Computed values

- cubic AlNb (space group Fd-3m): SevenNet-0 (machine-learned potential) (remark: without LO-TO splitting) highest optical phonon frequency at Γ 235 cm-1
- tetragonal Ga2SbBi (space group P-4m2): r²SCAN (remark: without LO-TO splitting) highest optical phonon frequency at Γ 206 cm-1
- beta-gallium monosulfide: rVV10 (remark: without LO-TO splitting) highest optical phonon frequency at Γ 343 cm-1 [experiment: highest zone-centre phonon = 360.7 cm⁻¹ (β, 293 K, A1g, Raman-active modes, Raman scattering)]
- tetragonal Mo2SrSi2C (space group P4/mmm), +3.6% shear strain between [100] and [001]: HSE (remark: without LO-TO splitting) highest optical phonon frequency at Γ 546 cm-1
- tetragonal BiZrSc (space group P4/nmm): GGA-PBEsol (remark: without LO-TO splitting) highest optical phonon frequency at Γ 236 cm-1
- Hf5CN4 (space group I4/m), at 6 GPa: GGA-PBEsol (remark: without LO-TO splitting) highest optical phonon frequency at Γ 634 cm-1
- Ag2ZnPbSe4 (space group I-4): LDA (remark: without LO-TO splitting) highest optical phonon frequency at Γ 215 cm-1
- tetragonal Mo2LaSi2C (space group P4/mmm), +0.8% uniaxial strain along [110]: GGA-PBEsol (remark: without LO-TO splitting) highest optical phonon frequency at Γ 544 cm-1